DFT results

Mn at the grain boundary of a Σ3 (112)[1-10] symmetric tilt bicrystal of fcc Cu, dopant on Cu site, 3.19 dopant atoms/nm²
functional: DFT (r2SCAN)
shortest Mn-Cu contact: 2.53 Å
net atomic charge of the Mn solute from Bader analysis: 0.72 e
solute-induced expansion normal to the boundary (relative to the clean boundary): 0.06 Å
magnetic moment of the Mn impurity: 3.95 μ_B